Simulation summary

Compound & Symmetry & Case & Functional & Remark & WF [eV] \\
\hline
tetragonal AgSr$_{8}$(101) & No. 139 & 8.4 Å film & HSE06 & - & 2.50 \\
tetragonal Pd$_{3}$CoFe$_{2}$(110) & No. 123 & 3.7 Å film & BLYP+SOC & - & 4.44 \\
Ge2Si3C5 & - & P substituting for Si (site 2 of 3) in a sheet, 1 in 12 & HSE06 & doubtful & 4.34 \\
YLaMg & - & thin film exposing the (100) face, about 8 Å thick, with In for the outermost Mg & rVV10 & - & 3.55 \\